DFT results

Q: What does rev-vdW-DF2 give for CH3C(O)O/Mo(111)?
A: The shortest bond from adsorbate O to surface Mo is 2.13 Å, the longest C-H bond length within the adsorbate is 1.10 Å, the C-C bond length within the adsorbate is 1.50 Å and the longest C-O bond length within the adsorbate is 1.30 Å.